Computed values

tetragonal BiMnO4 (I4_1md) | r2SCAN+U | bulk modulus 151 GPa
cubic Ba2RuH6 (Fm-3m) | r2SCAN | bulk modulus 44 GPa
orthorhombic Sc6RhAu5 (Cmmm) | r2SCAN | bulk modulus 119 GPa
orthorhombic Sr2Ag3Ga (Pmm2) | r2SCAN | bulk modulus 42 GPa